Calculated properties

AM05 predicts that SnRb2H5F (I4mm) has an energy of formation of -0.56 eV per atom.
AM05 gives TlLaSeTe (R3m) an energy of formation of -1.28 eV per atom.
OFR2 predicts that SnCu2Sb (P-6m2) has an energy of formation of -0.02 eV per atom.
SevenNet-0 (machine-learned potential) predicts that SnWTe4 (Cm) (remark: doubtful: it includes the strain energy of another functional's geometry) has an energy of formation of -0.04 eV per atom.
r2SCAN+D3(BJ) predicts that VTiHfSe6 (Cm) has an energy of formation of -1.20 eV per atom.
rev-vdW-DF2 gives Cu2As2SeS (Pc) an energy of formation of -0.10 eV per atom.
DFT (r2SCAN) predicts that β-Ni2P2O7 has an energy of formation of -2.03 eV per atom.
SevenNet-0 (machine-learned potential) predicts that Ga2Li2SiS6 (Cc) has an energy of formation of -0.91 eV per atom.
MS1 gives GaCuBeSe3 (Cc) (remark: doubtful: it includes the strain energy of another functional's geometry) an energy of formation of -0.57 eV per atom.
SOGGA gives V2ZnO6 (C2) (remark: doubtful: it includes the strain energy of another functional's geometry) an energy of formation of -2.13 eV per atom.
DFT (PBEsol) gives AuCuRb2I6 (I4/mmm) an energy of formation of -0.85 eV per atom.
DFT (PBEsol) gives VNa2RbO4 (I-42m) an energy of formation of -2.15 eV per atom.
PET-OMAD-S (machine-learned potential) gives Sc2Ti6N (P-3m1) an energy of formation of -0.42 eV per atom.
rMS-RPBEl predicts that ZnFe3Ge2 (P6/mmm) (remark: doubtful: it includes the strain energy of another functional's geometry) has an energy of formation of -0.08 eV per atom.
DFT (PBEsol) gives ZnGa2N (Cmcm) an energy of formation of 0.10 eV per atom.
RPA@r2SCAN predicts that TaAsTe (P4/nmm) has an energy of formation of -0.16 eV per atom.